First-principles data

A neutral H vacancy (site 1 of 2) in KCuH2 (C2/m) (32-atom cell, from the pure elements) was studied in PBEsol, where its energy of formation equals 1.43 eV.